First-principles data

B8 AlP | LDA | density of states N(E) averaged over approximately EF ± 0.4 eV 0.193 states/eV per atom
triclinic InCuGa2O4 [P-1, triclinic], S_O (site 2 of 4), on 1 of 16 sublattice sites | HSE06 | density of states N(E) averaged over approximately EF ± 0.4 eV 0.034 states/eV per atom
K2LaO6At [Fm-3m] | HSE12 | theoretical electronic gap between occupied and empty levels 3.035 eV
Ba3Pt7Pd2 [C2/m], neutral Ba interstitial, 36-atom cell | HSE06 | density of states N(E) averaged over approximately EF ± 0.4 eV 0.368 states/eV per atom
hexagonal SrAg4Zn [P-6m2, hexagonal] | r²SCAN | density of states N(E) averaged over approximately EF ± 0.4 eV 0.382 states/eV per atom
trigonal TaV3Ga2C2 [P3m1, trigonal] | TM | density of states N(E) averaged over approximately EF ± 0.4 eV 0.535 states/eV per atom
Ti6Sn2O [P-3m1], (0001) surface, 4.7 Å film | SOGGA (remark: doubtful: it includes the strain energy of another functional's geometry) | surface energy 2.04 J/m²
orthorhombic Sc4In3N7 [Imm2, orthorhombic], O_N (site 3 of 7), on 1 of 14 sublattice sites | r2SCAN+D3(BJ) | substitution energy -2.30 eV
tetragonal NbMoO4 [I-4m2, tetragonal], neutral V_Mo, 30-atom simulation cell | TM | density of states N(E) averaged over approximately EF ± 0.4 eV 0.435 states/eV per atom
tetragonal TiNi3 (100) surface [I4/mmm, tetragonal], 5.3 Å thick film | PBEsol | surface energy 2.77 J/m²
α-TeO2, Hf_Te, on 1 of 8 sublattice sites | HSE06 (remark: doubtful: it includes the strain energy of another functional's geometry) | substitution energy -7.48 eV
ZrAuInSn [Pmmm], neutral Zr-on-Au antisite, 32-atom cell, from the pure elements | LDA (remark: doubtful: it includes the strain energy of another functional's geometry) | formation energy 0.37 eV
TlSe-type In0.5Ga0.5Te [I4/mcm, tetragonal] | PBEsol | K0 30 GPa
tetragonal Ta2Ge [I4/mcm, tetragonal], neutral N_i, 24-atom simulation cell | vdW-DF-C09 | density of states N(E) averaged over approximately EF ± 0.4 eV 0.567 states/eV per atom
monoclinic CaBiBS4 [C2/m, monoclinic], free-standing 2D crystal, 2L | rVV10 | direction-averaged hole mass mh (harmonic mean) 0.583 m_e
tetragonal Ba2Au4Zn3Ga [P-4m2, tetragonal], neutral V_Zn (5-fold site), 30-atom simulation cell | PBEsol | density of states N(E) averaged over approximately EF ± 0.4 eV 0.450 states/eV per atom
monoclinic AgSbSe3 [C2/m, monoclinic] | r²SCAN | formation energy per atom -0.15 eV per atom
LaRhBN [P4/nmm], (001) surface, 22.4 Å film | HSE06 | electron work function 1.75 eV
Au2InSb [Pm] | TM | density of states N(E) averaged over approximately EF ± 0.4 eV 0.403 states/eV per atom
triclinic V4O2HF7 [P1, triclinic] | PBEsol (remark: doubtful: two programs disagree under PBEsol) | CBM effective mass 4.07 m_e
monoclinic WAs2 [C2/m, monoclinic], Sc_W, on 1 of 12 sublattice sites | PBEsol | substitution energy -2.12 eV
ordered PtS1.5Se0.5, substitutional vanadium impurity at the Pt site (site 3 of 3) in a sheet, on 1 of 12 sublattice sites | r²SCAN | total spin moment ms of the cell 1 μB | highest spin magnetic moment among all atomic sites 1.103 μB
tetragonal Sr4CaZn (110) surface [P4/mmm, tetragonal], 11.1 Å thick film | r²SCAN | theoretical bandgap 0.00 eV
orthorhombic ordered Mg0.5Zn0.5O [Pmm2, orthorhombic] | DD-RSH-CAM | theoretical largest gap near EF 5.333 eV | theoretical electronic gap between occupied and empty levels 5.333 eV; vs experiment: Mg0.5Zn0.5O (alloy): band gap = 4.5 eV (film, metastable solid solution)
monoclinic Co3RhNi4Cu6 [Pm, monoclinic] | PET-OMat-S (machine-learned potential) | K0 165 GPa
orthorhombic AcScO3 [Imma, orthorhombic], neutral Ac_Sc, 30-atom host supercell, chemical potentials taken from the elemental phases | TM (remark: doubtful: it includes the strain energy of another functional's geometry) | formation energy 4.47 eV
tetragonal LaScAl2 (110) surface [P4/mmm, tetragonal], 12.5 Å thick film | BLYP | density of states N(E) averaged over approximately EF ± 0.2 eV 0.798 states/eV per atom
orthorhombic BiAlO3 [Pcca, orthorhombic] | PBEsol | average volume per atom 13.2 Å³/atom
Cd2ZnSeTe2 [Cm], (010) surface, 8.8 Å film | MACE-MPA-0 (machine-learned potential) | surface energy 0.19 J/m²
TiF, O_F in a sheet, on 1 of 18 sublattice sites | r²SCAN (remark: doubtful) | electron work function 4.49 eV
A-site-ordered perovskite YMn3Al4O12 | WC (remark: not the ground state) | theoretical largest gap near EF 2.022 eV | theoretical electronic gap between occupied and empty levels 2.022 eV
tetragonal HfGaS [P4/nmm, tetragonal], neutral V_S, 48-atom simulation cell | N12 | density of states N(E) averaged over approximately EF ± 0.4 eV 0.383 states/eV per atom